{"formula": "splitting of the Ta–N bond of TaO(OH)2-NHTaO(OH)2 (a molecular model of the oxidised surface of tantalum nitride) on reaction with HCl in water", "case": "3 further explicit waters, etchant at 1 mol/L, its parts already together, a path on which the metal first binds the new group", "xc": "LC-ωPBE-D3(BJ)/SMD//B3LYP-D4", "remark": "this method missed its lab check; the change with temperature is unreliable; the metal has fewer neighbors than in many solids, so may react far more easily than its film; the metal may hold too few waters; ωB97M-V's barriers on metals are below measured ones; forms with a further bridge, which can be much lower, were left out", "per-bond log10 TST rate (rate in s⁻¹) for 1 M preassociated etchant at T = 80 °C": 5.4}
{"formula": "hexagonal La2O3", "sg": "P-3m1", "case": "F on O's site next to a vacancy of La, charge -3, spin 1/2, on the O site with 4 La at a mean 2.39 Å, about Cs symmetry, nucleus: La with 7 O at 2.35 to 2.80 Å, 3.76 Å from the atom with the most spin, mean of 2 alike", "xc": "r2SCAN on HSE06 geometries", "site spin magnetisation (Voronoi-cell integration) [electrons]": 0.064}